Relaxed structures from a DFT study of Ni on Si's site at the Frank partial of vacancy type in Si (Fd-3m)

They can include metastable forms and reference structures, such as a clean host or a free molecule. Learned potentials proposed many of the starting structures, and made any amorphous part.

The defect in the dipole's cell (NiSi615, charge +1, net moment 0.5 μB), relaxed in r2SCAN:
616
Lattice="21.269 -20.057 -2.2998 19.0102 20.057 1.6686 0 0 15.3992" pbc="T T T"
Si 33.99 -6.048 -0.551
Si 33.974 -3.647 -0.555
Si 36.211 -2.793 -0.578
Si 36.155 -0.398 -0.59
Si 31.817 -7.054 -0.517
Si 29.472 -3.213 -0.499
Si 23 -11.049 -0.357
Si 29.691 -10.612 -0.434
Si 25.227 -10.19 -0.387
Si 25.258 -7.836 -0.391
Si 20.74 -7.29 -0.357
Si 27.441 -6.865 -0.428
Si 20.746 -4.98 -0.361
Si 27.448 -4.51 -0.403
Si 22.954 -4.211 -0.372
Si 18.634 -1.139 -0.388
Si 18.391 -17.284 -0.311
Si 20.67 -16.535 -0.326
Si 20.708 -14.183 -0.324
Si 22.966 -13.4 -0.348
Si 16.172 -13.302 -0.281
Si 16.191 -10.94 -0.281
Si 18.473 -10.33 -0.319
Si 18.498 -8.01 -0.333
Si 14.013 -6.867 -0.287
Si 14.033 -4.533 -0.328
Si 16.343 -4.163 -0.347
Si 22.896 -1.92 -0.339
Si 25.05 -1.145 -0.274
Si 11.75 -9.695 -0.18
Si 11.72 -7.308 -0.153
Si 29.105 -0.806 -0.203
Si 24.975 1.132 -0.239
Si 7.339 -6.047 -0.073
Si 7.37 -3.631 -0.031
Si 9.644 -2.882 -0.038
Si 0.516 0.384 0.046
Si 27.253 1.385 0.021
Si 2.774 -0.386 0.061
Si 7.291 0.435 0.143
Si 9.533 -0.35 0.252
Si 13.194 -1.363 1.267
Si 39.633 -0.386 1.327
Si 37.371 0.387 1.314
Si 30.496 0.523 1.292
Si 30.678 -6.344 1.423
Si 30.662 -3.913 1.421
Si 32.823 -2.88 1.376
Si 15.476 -1.138 1.418
Si 32.734 -0.441 1.354
Si 30.606 3.005 1.409
Si 32.873 3.701 1.404
Si 32.91 6.112 1.433
Si 26.344 -13.273 1.549
Si 26.373 -10.898 1.536
Si 28.554 -9.906 1.5
Si 28.582 -7.521 1.498
Si 24.118 -7.145 1.541
Si 24.136 -4.813 1.549
Si 26.312 -3.837 1.525
Si 19.68 -1.916 1.532
Si 15.453 1.127 1.519
Si 28.546 7.381 1.504
Si 28.51 9.765 1.531
Si 21.823 -17.295 1.596
Si 24.086 -16.501 1.585
Si 17.293 -14.123 1.635
Si 24.113 -14.138 1.574
Si 19.571 -13.426 1.606
Si 19.606 -11.084 1.602
Si 21.86 -10.321 1.573
Si 21.891 -7.985 1.566
Si 15.104 -7.733 1.633
Si 17.397 -7.231 1.594
Si 17.426 -4.932 1.576
Si 19.651 -4.222 1.565
Si 12.959 -3.645 1.596
Si 26.443 -1.513 1.572
Si 21.841 -1.16 1.572
Si 21.81 1.145 1.637
Si 17.567 1.942 1.587
Si 23.982 4.165 1.629
Si 26.281 4.562 1.631
Si 26.264 6.903 1.607
Si 21.781 8.029 1.647
Si 24.066 10.981 1.62
Si 24.074 13.344 1.635
Si 12.828 -10.62 1.728
Si 15.103 -10.077 1.652
Ni 28.16 0.052 1.676
Si 23.984 1.877 1.693
Si 17.362 4.221 1.672
Si 12.765 4.411 1.741
Si 19.564 4.996 1.655
Si 19.541 7.305 1.673
Si 14.977 7.798 1.719
Si 15.001 10.159 1.73
Si 21.786 10.352 1.653
Si 17.228 11.036 1.697
Si 17.249 13.39 1.704
Si 19.505 14.18 1.678
Si 19.524 16.532 1.692
Si 21.8 17.287 1.678
Si 8.398 -6.983 1.836
Si 10.646 -6.356 1.797
Si 10.651 -3.938 1.844
Si 12.786 6.789 1.762
Si 10.536 10.592 1.79
Si 3.947 -3.551 1.925
Si 6.221 -2.802 1.911
Si 10.68 3.136 1.941
Si 6.205 3.65 1.947
Si 6.217 6.043 1.921
Si 8.398 7.04 1.888
Si 6.167 -0.39 2.042
Si 3.921 0.4 1.997
Si 3.965 2.793 1.96
Si 10.559 0.671 2.236
Si 12.616 -0.115 3.135
Si 29.538 -0.702 3.24
Si 36.244 -0.4 3.233
Si 33.999 0.402 3.217
Si 31.834 -7.075 3.335
Si 34.004 -6.059 3.294
Si 33.999 -3.662 3.284
Si 36.232 -2.795 3.263
Si 33.992 2.825 3.311
Si 36.265 3.567 3.292
Si 29.694 -10.618 3.419
Si 27.454 -6.822 3.433
Si 27.48 -4.449 3.439
Si 29.555 -3.172 3.371
Si 16.49 -1.894 3.357
Si 25.063 -1.153 3.443
Si 18.643 -1.14 3.443
Si 14.239 1.584 3.437
Si 29.622 4.03 3.37
Si 29.618 6.436 3.409
Si 31.862 7.051 3.373
Si 18.403 -17.281 3.542
Si 20.678 -16.531 3.527
Si 20.714 -14.179 3.527
Si 22.971 -13.395 3.503
Si 23.006 -11.042 3.494
Si 18.469 -10.334 3.531
Si 25.234 -10.177 3.466
Si 18.494 -8.013 3.517
Si 25.27 -7.818 3.463
Si 20.736 -7.293 3.493
Si 20.741 -4.982 3.489
Si 14.034 -4.534 3.521
Si 16.345 -4.162 3.5
Si 22.946 -4.213 3.474
Si 22.907 -1.921 3.479
Si 18.602 1.162 3.501
Si 20.758 1.923 3.544
Si 27.347 3.594 3.534
Si 22.89 4.94 3.55
Si 25.175 7.773 3.532
Si 25.16 10.121 3.535
Si 27.432 10.687 3.472
Si 16.168 -13.312 3.568
Si 16.187 -10.949 3.569
Si 14.013 -6.867 3.563
Si 25.096 1.115 3.586
Si 27.434 1.231 3.569
Si 13.972 3.865 3.639
Si 20.669 4.233 3.569
Si 16.163 4.814 3.607
Si 16.149 7.141 3.633
Si 22.89 7.247 3.56
Si 18.375 7.989 3.603
Si 18.385 10.323 3.614
Si 20.638 11.093 3.584
Si 20.658 13.434 3.596
Si 16.1 14.131 3.633
Si 22.934 14.142 3.568
Si 16.107 16.496 3.635
Si 18.367 17.293 3.619
Si 11.749 -9.696 3.669
Si 11.72 -7.309 3.697
Si 11.648 7.482 3.701
Si 11.679 9.872 3.704
Si 13.857 10.878 3.662
Si 13.873 13.257 3.662
Si 7.338 -6.045 3.776
Si 7.369 -3.629 3.819
Si 9.642 -2.881 3.811
Si 9.541 6.31 3.812
Si 2.773 -0.385 3.91
Si 0.516 0.385 3.892
Si 7.344 2.869 3.876
Si 9.532 3.881 3.86
Si 7.287 0.435 3.995
Si 9.531 -0.35 4.104
Si 30.73 0.362 5.043
Si 13.203 -1.363 5.115
Si 32.946 -0.443 5.139
Si 32.883 -2.882 5.217
Si 39.647 -0.385 5.183
Si 37.396 0.39 5.171
Si 30.603 2.922 5.249
Si 28.557 -9.902 5.349
Si 28.594 -7.515 5.344
Si 30.703 -6.356 5.271
Si 30.722 -3.937 5.253
Si 15.487 -1.138 5.264
Si 32.866 3.669 5.252
Si 32.905 6.09 5.281
Si 28.546 7.378 5.349
Si 24.086 -16.501 5.437
Si 24.113 -14.137 5.426
Si 26.344 -13.272 5.4
Si 26.375 -10.896 5.386
Si 21.858 -10.322 5.423
Si 21.884 -7.988 5.416
Si 17.393 -7.234 5.443
Si 24.109 -7.148 5.392
Si 17.422 -4.934 5.425
Si 24.12 -4.818 5.399
Si 19.645 -4.224 5.413
Si 26.304 -3.87 5.383
Si 12.96 -3.644 5.445
Si 19.678 -1.916 5.367
Si 21.838 -1.159 5.394
Si 15.46 1.127 5.36
Si 17.575 1.941 5.419
Si 26.272 4.541 5.441
Si 26.267 6.888 5.438
Si 28.509 9.763 5.381
Si 21.822 -17.295 5.452
Si 17.295 -14.123 5.486
Si 19.572 -13.426 5.456
Si 19.604 -11.086 5.452
Si 15.098 -10.083 5.501
Si 15.101 -7.738 5.482
Si 26.125 -1.563 5.47
Si 21.817 1.145 5.453
Si 23.993 1.874 5.48
Si 17.364 4.219 5.517
Si 23.973 4.161 5.466
Si 19.564 4.995 5.497
Si 19.541 7.304 5.518
Si 21.781 8.028 5.488
Si 21.785 10.352 5.499
Si 17.229 11.035 5.546
Si 24.064 10.984 5.465
Si 24.072 13.347 5.483
Si 19.506 14.181 5.527
Si 19.525 16.533 5.539
Si 21.801 17.288 5.527
Si 12.824 -10.628 5.576
Si 10.646 -6.354 5.646
Si 12.767 4.41 5.591
Si 12.787 6.788 5.612
Si 14.978 7.798 5.568
Si 15.001 10.159 5.579
Si 10.543 10.579 5.64
Si 17.25 13.39 5.552
Si 8.398 -6.981 5.684
Si 10.652 -3.937 5.693
Si 8.399 7.037 5.74
Si 3.944 -3.55 5.777
Si 6.218 -2.801 5.762
Si 27.732 0.165 5.77
Si 3.962 2.792 5.811
Si 10.682 3.135 5.79
Si 6.204 3.648 5.798
Si 6.216 6.041 5.772
Si 6.161 -0.39 5.895
Si 3.911 0.4 5.852
Si 10.563 0.67 6.086
Si 29.675 -0.681 6.872
Si 12.624 -0.114 6.982
Si 34.011 -6.059 7.148
Si 34.019 -3.662 7.139
Si 29.571 -3.153 7.144
Si 36.246 -2.795 7.118
Si 36.271 -0.399 7.099
Si 34.044 0.407 7.081
Si 36.269 3.569 7.143
Si 31.843 -7.08 7.187
Si 16.499 -1.894 7.206
Si 34 2.825 7.161
Si 29.609 3.999 7.199
Si 29.611 6.418 7.249
Si 31.854 7.04 7.218
Si 23.005 -11.042 7.344
Si 29.696 -10.617 7.267
Si 25.235 -10.175 7.314
Si 25.272 -7.814 7.309
Si 20.725 -7.302 7.343
Si 27.46 -6.814 7.274
Si 20.726 -4.993 7.339
Si 27.498 -4.435 7.284
Si 16.344 -4.161 7.349
Si 22.926 -4.223 7.326
Si 18.654 -1.14 7.291
Si 18.601 1.161 7.337
Si 14.25 1.584 7.283
Si 27.43 10.691 7.319
Si 18.392 -17.282 7.399
Si 20.672 -16.534 7.38
Si 20.71 -14.182 7.378
Si 22.968 -13.396 7.353
Si 16.163 -13.317 7.417
Si 16.182 -10.954 7.419
Si 18.464 -10.34 7.381
Si 18.486 -8.02 7.367
Si 14.013 -6.867 7.411
Si 14.035 -4.533 7.37
Si 22.781 -1.938 7.357
Si 24.886 -1.117 7.38
Si 20.754 1.924 7.368
Si 27.309 3.696 7.397
Si 20.662 4.232 7.413
Si 22.878 4.943 7.389
Si 22.887 7.248 7.403
Si 25.171 7.775 7.364
Si 25.159 10.122 7.375
Si 20.638 11.092 7.432
Si 20.656 13.434 7.446
Si 22.933 14.142 7.418
Si 11.748 -9.695 7.516
Si 11.72 -7.308 7.545
Si 24.86 1.151 7.497
Si 13.975 3.864 7.488
Si 16.166 4.812 7.456
Si 16.15 7.14 7.483
Si 18.377 7.988 7.452
Si 18.384 10.323 7.464
Si 13.86 10.876 7.513
Si 13.88 13.254 7.514
Si 16.104 14.13 7.484
Si 16.115 16.495 7.485
Si 18.373 17.293 7.47
Si 7.338 -6.045 7.626
Si 11.651 7.478 7.553
Si 11.684 9.867 7.558
Si 7.369 -3.629 7.669
Si 9.643 -2.881 7.661
Si 27.128 1.401 7.653
Si 7.345 2.868 7.726
Si 9.533 3.879 7.71
Si 9.543 6.308 7.662
Si 2.763 -0.385 7.77
Si 0.502 0.384 7.76
Si 7.288 0.434 7.844
Si 9.533 -0.35 7.952
Si 30.681 0.382 8.818
Si 13.21 -1.362 8.963
Si 32.9 -0.426 8.97
Si 30.695 -6.334 9.104
Si 30.706 -3.902 9.071
Si 32.872 -2.868 9.055
Si 15.494 -1.137 9.113
Si 39.62 -0.385 9.059
Si 37.352 0.389 9.063
Si 30.588 2.93 9.088
Si 32.856 3.667 9.096
Si 32.898 6.088 9.128
Si 26.345 -13.271 9.248
Si 26.375 -10.895 9.233
Si 28.557 -9.901 9.195
Si 28.596 -7.512 9.186
Si 24.106 -7.152 9.237
Si 24.113 -4.823 9.243
Si 26.298 -3.877 9.219
Si 19.645 -1.921 9.243
Si 15.468 1.128 9.208
Si 28.538 7.383 9.188
Si 28.508 9.767 9.225
Si 21.822 -17.295 9.302
Si 24.086 -16.501 9.287
Si 17.283 -14.13 9.337
Si 24.114 -14.137 9.275
Si 19.563 -13.432 9.307
Si 19.599 -11.09 9.301
Si 21.854 -10.326 9.272
Si 15.096 -10.083 9.35
Si 21.881 -7.992 9.264
Si 15.098 -7.739 9.332
Si 17.389 -7.236 9.294
Si 17.416 -4.938 9.277
Si 19.637 -4.227 9.267
Si 12.962 -3.643 9.294
Si 26.069 -1.58 9.318
Si 21.793 -1.154 9.292
Si 21.706 1.147 9.333
Si 17.585 1.94 9.268
Si 23.938 4.194 9.328
Si 26.23 4.608 9.298
Si 19.564 4.993 9.348
Si 26.249 6.936 9.293
Si 21.782 8.027 9.337
Si 21.786 10.35 9.348
Si 24.065 10.981 9.312
Si 24.073 13.344 9.332
Si 12.822 -10.626 9.424
Si 23.84 1.919 9.391
Si 17.365 4.217 9.367
Si 12.769 4.409 9.441
Si 19.543 7.303 9.368
Si 14.979 7.798 9.42
Si 15.002 10.16 9.433
Si 17.23 11.036 9.398
Si 17.248 13.391 9.407
Si 19.505 14.181 9.38
Si 19.522 16.533 9.395
Si 21.798 17.287 9.38
Si 8.399 -6.981 9.533
Si 10.647 -6.353 9.495
Si 10.654 -3.936 9.542
Si 12.789 6.788 9.464
Si 10.547 10.576 9.494
Si 3.945 -3.553 9.627
Si 6.219 -2.802 9.613
Si 27.673 0.125 9.619
Si 10.684 3.134 9.64
Si 6.205 3.648 9.648
Si 6.218 6.042 9.622
Si 8.4 7.037 9.589
Si 6.163 -0.391 9.744
Si 3.915 0.399 9.703
Si 3.964 2.792 9.662
Si 10.567 0.669 9.934
Si 29.637 -0.674 10.659
Si 12.628 -0.113 10.83
Si 31.821 -7.053 11.038
Si 33.993 -6.045 11.002
Si 33.979 -3.644 10.999
Si 29.551 -3.146 10.976
Si 36.215 -2.791 10.978
Si 36.161 -0.396 10.989
Si 33.872 0.401 10.992
Si 33.966 2.822 11.019
Si 36.248 3.559 10.995
Si 29.589 4.03 11.031
Si 29.695 -10.616 11.113
Si 27.458 -6.821 11.116
Si 27.492 -4.443 11.121
Si 16.485 -1.895 11.067
Si 14.256 1.584 11.133
Si 29.603 6.438 11.091
Si 31.85 7.044 11.065
Si 18.387 -17.284 11.245
Si 20.668 -16.535 11.227
Si 20.708 -14.183 11.227
Si 22.967 -13.397 11.202
Si 23.004 -11.044 11.192
Si 18.462 -10.341 11.23
Si 25.233 -10.177 11.162
Si 18.486 -8.021 11.216
Si 25.27 -7.817 11.154
Si 20.727 -7.302 11.193
Si 20.727 -4.993 11.189
Si 14.033 -4.534 11.221
Si 16.342 -4.163 11.202
Si 22.93 -4.226 11.178
Si 22.799 -1.942 11.229
Si 18.635 -1.139 11.165
Si 18.57 1.162 11.213
Si 27.288 3.749 11.225
Si 25.164 7.79 11.232
Si 25.157 10.132 11.232
Si 27.431 10.69 11.168
Si 16.156 -13.318 11.267
Si 16.179 -10.953 11.268
Si 14.012 -6.867 11.262
Si 24.916 -1.122 11.267
Si 24.8 1.145 11.342
Si 20.713 1.93 11.265
Si 13.976 3.863 11.339
Si 20.654 4.238 11.274
Si 16.167 4.811 11.307
Si 22.868 4.959 11.262
Si 16.152 7.139 11.334
Si 22.881 7.261 11.264
Si 18.379 7.986 11.302
Si 18.386 10.321 11.315
Si 20.64 11.09 11.283
Si 20.657 13.432 11.297
Si 16.1 14.133 11.341
Si 22.934 14.139 11.269
Si 16.108 16.499 11.349
Si 18.367 17.293 11.329
Si 11.748 -9.694 11.366
Si 11.72 -7.308 11.395
Si 27.055 1.464 11.417
Si 11.651 7.48 11.405
Si 11.682 9.87 11.414
Si 13.858 10.88 11.368
Si 13.874 13.26 11.374
Si 7.339 -6.046 11.476
Si 7.371 -3.63 11.518
Si 9.644 -2.881 11.511
Si 9.544 6.308 11.511
Si 2.767 -0.387 11.62
Si 0.506 0.384 11.612
Si 7.347 2.868 11.575
Si 9.534 3.879 11.559
Si 7.292 0.434 11.692
Si 9.535 -0.35 11.8
Si 30.308 0.467 12.704
Si 13.198 -1.361 12.816
Si 30.648 -3.872 12.944
Si 32.814 -2.867 12.928
Si 32.64 -0.433 12.916
Si 39.614 -0.386 12.897
Si 37.34 0.387 12.9
Si 30.541 2.986 12.936
Si 32.835 3.671 12.948
Si 28.555 -9.906 13.041
Si 28.584 -7.52 13.035
Si 30.667 -6.317 12.965
Si 15.479 -1.137 12.97
Si 32.887 6.093 12.98
Si 28.539 7.384 13.044
Si 21.823 -17.296 13.147
Si 24.086 -16.501 13.134
Si 24.113 -14.138 13.123
Si 26.344 -13.273 13.096
Si 26.373 -10.898 13.082
Si 21.858 -10.323 13.121
Si 21.888 -7.986 13.112
Si 17.393 -7.233 13.145
Si 24.116 -7.145 13.086
Si 17.421 -4.935 13.128
Si 24.13 -4.811 13.091
Si 19.644 -4.225 13.118
Si 26.328 -3.865 13.068
Si 12.96 -3.644 13.144
Si 19.66 -1.919 13.101
Si 15.455 1.127 13.071
Si 17.568 1.943 13.141
Si 28.508 9.767 13.076
Si 17.283 -14.128 13.184
Si 19.564 -13.43 13.155
Si 19.602 -11.087 13.15
Si 15.1 -10.078 13.2
Si 15.101 -7.735 13.182
Si 26.212 -1.547 13.158
Si 21.814 -1.155 13.158
Si 21.733 1.148 13.199
Si 17.362 4.221 13.223
Si 23.95 4.187 13.183
Si 26.244 4.596 13.176
Si 19.562 4.997 13.208
Si 26.252 6.928 13.151
Si 19.541 7.306 13.223
Si 21.78 8.032 13.198
Si 21.786 10.354 13.203
Si 17.23 11.035 13.248
Si 24.065 10.983 13.17
Si 24.074 13.345 13.185
Si 19.506 14.179 13.23
Si 19.524 16.532 13.247
Si 21.8 17.286 13.231
Si 12.825 -10.619 13.276
Si 10.646 -6.355 13.346
Si 23.877 1.908 13.281
Si 12.768 4.408 13.291
Si 12.789 6.787 13.314
Si 14.979 7.797 13.269
Si 15.002 10.159 13.283
Si 10.538 10.593 13.343
Si 17.249 13.39 13.258
Si 8.399 -6.983 13.385
Si 10.652 -3.938 13.393
Si 27.807 0.303 13.373
Si 8.4 7.037 13.436
Si 3.948 -3.552 13.477
Si 6.222 -2.802 13.462
Si 3.923 0.4 13.549
Si 3.966 2.792 13.51
Si 10.682 3.135 13.49
Si 6.206 3.649 13.496
Si 6.218 6.042 13.47
Si 6.169 -0.39 13.592
Si 10.56 0.671 13.784
Si 12.616 -0.115 14.684
Si 33.86 0.399 14.819
Si 36.245 3.56 14.84
Si 16.483 -1.895 14.915
Si 33.96 2.823 14.864
Si 29.598 4.041 14.91
Si 31.855 7.053 14.92
Si 14.24 1.583 14.989
Si 29.609 6.445 14.951
Si 27.432 10.687 15.021
Si 18.587 1.163 15.069
Si 20.737 1.926 15.127
Si 27.309 3.687 15.083
Si 20.664 4.235 15.126
Si 22.884 4.949 15.118
Si 22.887 7.253 15.117
Si 25.172 7.777 15.091
Si 25.16 10.124 15.086
Si 20.639 11.092 15.135
Si 20.658 13.434 15.147
Si 22.935 14.141 15.12
Si 13.972 3.864 15.19
Si 16.163 4.813 15.16
Si 16.15 7.141 15.185
Si 18.376 7.988 15.155
Si 18.386 10.323 15.165
Si 13.855 10.882 15.214
Si 13.869 13.262 15.218
Si 16.096 14.133 15.187
Si 16.1 16.499 15.195
Si 18.362 17.292 15.175
Si 11.649 7.483 15.252
Si 11.678 9.875 15.258
Si 7.346 2.869 15.424
Si 9.533 3.881 15.409
Si 9.543 6.311 15.361
